r²SCAN+rVV10 gives AlMe3 adsorbed on α-cristobalite SiO2(101) with 4.9 Si-CH3 per nm² (not dissociated, surface concentration 0.61E14 cm-2) (remark: not checked against measurements; counts from the monomer, though the vapour can be largely dimers) an E_ads (negative for stable adsorption) of -0.42 eV. r²SCAN+rVV10 predicts that 2,2,6,6-tetramethyl-3,5-heptanedione (enol) adsorbed on Si(100)-(2×1), with one H on each dimer atom (not dissociated, surface concentration 0.42E14 cm-2) (remark: not checked against measurements; at best metastable, as a reacted form is lower in r2SCAN+rVV10) has an E_ads (negative for stable adsorption) of -0.49 eV.